Simulation summary

Calculations on Pt2NiCo8 (No. 8) with GGA-PBEsol yield a magnetization M of 1.35 μB per atom.